Q: What does LDA give for Pb-doped antipolar orthorhombic Pbca ZrO₂ with 6.25% Pb on the cation sites and 3.12% charge-compensating O vacancies on the O sites (stress-free, Zr₃₀Pb₂O₆₂ SQS supercell, one configuration) (remark: not checked against measurements)?
A: The energy referenced to the polar Pca21 structure is -14.0 meV per formula unit.

Q: What does r2SCAN give for monoclinic (P21/c) ZrO2 with Te on 3.12% of the cation sites (stress-free, one quasi-random Zr31TeO64 cell) (remark: not checked against measurements)?
A: The energy referenced to the polar Pca21 structure is -52.0 meV per formula unit.

Q: What does LDA give for tetragonal (P42/nmc) Hf0.5Zr0.5O2 with Y on 18.8% of the cation sites and compensating vacancies on 4.69% of the O sites (stress-free, one quasi-random Hf13Zr13Y6O61 cell) (remark: the same calculation in r2SCAN+rVV10 missed its lab check; the polar phase is strongly distorted; a more distorted form of the stress-free polar phase is lower; the tetragonal cell is distorted, and is tetragonal only on average; nearer to cubic than to tetragonal)?
A: The energy referenced to the polar Pca21 structure is -86.2 meV per formula unit.

Task: estimate the LDA result for ZrO₂ in the monoclinic P21/c phase, Al substituting on 3.12% of cation sites and F on 1.56% of anion sites (stress-free, Zr₃₁AlO₆₃F SQS supercell, one configuration) (remark: not checked against measurements).
Answer: energy referenced to the polar Pca21 structure -38.0 meV per formula unit

Task: estimate the PBEsol result for tetragonal (P42/nmc) Hf0.25Zr0.75O2 with Ce on 6.25% of the cation sites (stress-free, one quasi-random Zr23Hf7Ce2O64 cell) (remark: the same calculation in r2SCAN+rVV10 missed its lab check).
Answer: energy referenced to the polar Pca21 structure 24.6 meV per formula unit

Task: estimate the r2SCAN result for O-deficient, Gd-doped monoclinic Hf₀.₅Zr₀.₅O₂ (P21/c), 18.8% of cation sites holding Gd and 4.69% of O sites empty for charge neutrality (stress-free, Hf₁₃Zr₁₃Gd₆O₆₁ SQS supercell, one configuration) (remark: not checked against measurements; the polar phase is strongly distorted; a more distorted form of the stress-free polar phase is lower).
Answer: energy referenced to the polar Pca21 structure -20.3 meV per formula unit

Task: estimate the HSE06 on r2SCAN+rVV10 geometries result for O-deficient, Bi-doped monoclinic ZrO₂ (P21/c), 6.25% of cation sites holding Bi and 1.56% of O sites empty for charge neutrality (stress-free, Zr₃₀Bi₂O₆₃ SQS supercell, one configuration) (remark: not checked against measurements).
Answer: energy referenced to the polar Pca21 structure -41.1 meV per formula unit

Q: What does r2SCAN give for antipolar orthorhombic (Pbca) ZrO2 with Gd on 6.25% of the cation sites, Si on 3.12% of the cation sites and compensating vacancies on 1.56% of the O sites (stress-free, one quasi-random Zr29Gd2SiO63 cell) (remark: not checked against measurements)?
A: The energy referenced to the polar Pca21 structure is 0.9 meV per formula unit.

Q: What does r2SCAN+rVV10 give for Ge-doped t-ZrO₂ (P42/nmc, 6.25% Ge on cation sites) (stress-free, Zr₃₀Ge₂O₆₄ SQS supercell, one configuration) (remark: this method missed its lab check)?
A: The energy referenced to the polar Pca21 structure is -19.9 meV per formula unit.

Task: estimate the r2SCAN result for t-phase HfO₂ (P42/nmc) with 6.25% Ca (cation-site basis) and 3.12% compensating O vacancies (O-site basis) (stress-free, Hf₃₀Ca₂O₆₂ SQS supercell, one configuration) (remark: the same calculation in r2SCAN+rVV10 missed its lab check; the tetragonal cell is distorted, and is tetragonal only on average).
Answer: energy referenced to the polar Pca21 structure -7.0 meV per formula unit

Q: What does PBEsol give for non-polar orthorhombic (Pbcn) HfO2 with Y on 6.25% of the cation sites, Sc on 6.25% of the cation sites and compensating vacancies on 3.12% of the O sites (stress-free, one quasi-random Hf28Y2Sc2O62 cell) (remark: not checked against measurements)?
A: The energy referenced to the polar Pca21 structure is 94.7 meV per formula unit.

Task: estimate the HSE06 on r2SCAN+rVV10 geometries result for tetragonal (P42/nmc) HfO2 with Cd on 9.38% of the cation sites and compensating vacancies on 4.69% of the O sites (stress-free, one quasi-random Hf29Cd3O61 cell) (remark: the same calculation in r2SCAN+rVV10 missed its lab check; the tetragonal cell is distorted, and is tetragonal only on average).
Answer: energy referenced to the polar Pca21 structure -12.3 meV per formula unit

Task: estimate the LDA result for antipolar orthorhombic Hf₀.₅Zr₀.₅O₂ (space group Pbca) with substitutional aluminum at 6.25% of cation sites, charge-compensating vacancies at 1.56% of O sites and uncompensated vacancies at another 1.56% of O sites (stress-free, Hf₁₅Zr₁₅Al₂O₆₂ SQS supercell, one configuration) (remark: not checked against measurements).
Answer: energy referenced to the polar Pca21 structure 6.8 meV per formula unit

Q: What does r2SCAN give for non-polar orthorhombic (Pbcn) HfO2 with Sn on 3.12% of the cation sites and uncompensated vacancies on 1.56% of the O sites (stress-free, one quasi-random Hf31SnO63 cell) (remark: not checked against measurements)?
A: The energy referenced to the polar Pca21 structure is 22.7 meV per formula unit.

Task: estimate the PBEsol result for monoclinic (P21/c) Hf₀.₅Zr₀.₅O₂ with La on 6.25% and Si on 3.12% of cation sites and compensating vacancies on 1.56% of O sites (stress-free, Zr₁₅Hf₁₄La₂SiO₆₃ SQS supercell, one configuration) (remark: not checked against measurements).
Answer: energy referenced to the polar Pca21 structure -32.8 meV per formula unit

Task: estimate the PBEsol result for monoclinic HfO₂, space group P21/c, with Sc on 12.5% and Nb on 12.5% of cation sites (stress-free, Hf₂₄Sc₄Nb₄O₆₄ SQS supercell, one configuration) (remark: not checked against measurements).
Answer: energy referenced to the polar Pca21 structure -60.1 meV per formula unit

Q: What does HSE06 on r2SCAN+rVV10 geometries give for non-polar orthorhombic (Pbcn) HfO2 with Ce on 6.25% of the cation sites, with the dopants filling adjacent cation planes in turn, normal to the polar phase's c axis (supercell of Hf₃₀Ce₂O₆₄, σ_ij = 0 for all components) (remark: not checked against measurements)?
A: The energy referenced to the polar Pca21 structure is -1.9 meV per formula unit.

Q: What does r2SCAN give for the nonpolar orthorhombic Pbcn polymorph of Hf₀.₅Zr₀.₅O₂ at an Ce cation fraction of 6.25% (stress-free, Hf₁₅Zr₁₅Ce₂O₆₄ SQS supercell, one configuration) (remark: not checked against measurements)?
A: The energy referenced to the polar Pca21 structure is 47.6 meV per formula unit.

Task: estimate the HSE06 on r2SCAN+rVV10 geometries result for HfO₂ in the monoclinic P21/c phase, V substituting on 6.25% of cation sites and N on 3.12% of anion sites (stress-free, Hf₃₀V₂O₆₂N₂ SQS supercell, one configuration) (remark: not checked against measurements).
Answer: energy referenced to the polar Pca21 structure -73.7 meV per formula unit

Q: What does LDA give for monoclinic ZrO₂ (P21/c) with uncompensated O vacancies on 3.12% of O sites (supercell of Zr₃₂O₆₂, σ_ij = 0 for all components) (remark: not checked against measurements)?
A: The energy referenced to the polar Pca21 structure is -31.1 meV per formula unit.

Q: What does r2SCAN+rVV10 give for monoclinic (P21/c) Hf0.5Zr0.5O2 with N on 9.38% of the anion sites and compensating vacancies on 4.69% of the O sites (stress-free, one quasi-random Hf16Zr16O55N6 cell) (remark: not checked against measurements; a more distorted form of the stress-free polar phase is lower)?
A: The energy referenced to the polar Pca21 structure is -58.3 meV per formula unit.

Q: What does LDA give for Al/F co-substituted tetragonal Hf₀.₅Zr₀.₅O₂ of space group P42/nmc, with Al on 3.12% of cation sites and F on 1.56% of anion sites (stress-free, Zr₁₆Hf₁₅AlO₆₃F SQS supercell, one configuration) (remark: the same calculation in r2SCAN+rVV10 missed its lab check)?
A: The energy referenced to the polar Pca21 structure is 26.2 meV per formula unit.

Task: estimate the LDA result for monoclinic (P21/c) HfO2 with Lu on 3.12% of the cation sites and Ta on 3.12% of the cation sites (stress-free, one quasi-random Hf30LuTaO64 cell) (remark: not checked against measurements).
Answer: energy referenced to the polar Pca21 structure -48.0 meV per formula unit

Task: estimate the LDA result for La,W co-doped antipolar orthorhombic Pbca HfO₂ with 12.5% La and 6.25% W on the cation sites (stress-free, Hf₂₆La₄W₂O₆₄ SQS supercell, one configuration) (remark: not checked against measurements).
Answer: energy referenced to the polar Pca21 structure -3.8 meV per formula unit

Task: estimate the LDA result for antipolar orthorhombic (Pbca) ZrO2 with Ge on 12.5% of the cation sites, with the dopants filling adjacent cation planes in turn, normal to the polar phase's a axis (supercell of Zr₂₈Ge₄O₆₄, σ_ij = 0 for all components) (remark: not checked against measurements).
Answer: energy referenced to the polar Pca21 structure 25.4 meV per formula unit

Task: estimate the LDA result for t-phase ZrO₂ (P42/nmc) with 3.12% Mn (cation-site basis) and 1.56% compensating O vacancies (O-site basis) (stress-free, Zr₃₁MnO₆₃ SQS supercell, one configuration) (remark: the same calculation in r2SCAN+rVV10 missed its lab check).
Answer: energy referenced to the polar Pca21 structure 0.9 meV per formula unit

Task: estimate the r2SCAN+rVV10 result for tetragonal (P42/nmc) HfO2 with Lu on 6.25% of the cation sites and Ta on 6.25% of the cation sites (stress-free, one quasi-random Hf28Lu2Ta2O64 cell) (remark: this method missed its lab check; the tetragonal cell is distorted, and is tetragonal only on average).
Answer: energy referenced to the polar Pca21 structure 65.3 meV per formula unit

Task: estimate the r2SCAN result for antipolar Pbca Hf₀.₅Zr₀.₅O₂ co-doped with 12.5% Y and 6.25% Ti on the cation sublattice and charge-compensated by 3.12% vacancies on the O sublattice (stress-free, Hf₁₃Zr₁₃Y₄Ti₂O₆₂ SQS supercell, one configuration) (remark: not checked against measurements).
Answer: energy referenced to the polar Pca21 structure -7.8 meV per formula unit

Task: estimate the r2SCAN+rVV10 result for Lu-doped antipolar orthorhombic Pbca Hf₀.₅Zr₀.₅O₂ with 12.5% Lu on the cation sites and 3.12% charge-compensating O vacancies on the O sites (stress-free, Hf₁₄Zr₁₄Lu₄O₆₂ SQS supercell, one configuration) (remark: not checked against measurements).
Answer: energy referenced to the polar Pca21 structure -3.2 meV per formula unit

Q: What does HSE06 on r2SCAN+rVV10 geometries give for Zn-doped antipolar orthorhombic Pbca ZrO₂ with 6.25% Zn on the cation sites and 3.12% charge-compensating O vacancies on the O sites (stress-free, Zr₃₀Zn₂O₆₂ SQS supercell, one configuration) (remark: not checked against measurements)?
A: The energy referenced to the polar Pca21 structure is -2.3 meV per formula unit.

Q: What does LDA give for Sc,Nb co-doped antipolar orthorhombic Pbca ZrO₂ with 12.5% Sc and 12.5% Nb on the cation sites (stress-free, Zr₂₄Sc₄Nb₄O₆₄ SQS supercell, one configuration) (remark: not checked against measurements)?
A: The energy referenced to the polar Pca21 structure is -13.5 meV per formula unit.

Q: What does r2SCAN+rVV10 give for antipolar orthorhombic (Pbca) HfO2 with uncompensated vacancies on 6.25% of the O sites (stress-free, Hf32O60 cell) (remark: not checked against measurements)?
A: The energy referenced to the polar Pca21 structure is -18.9 meV per formula unit.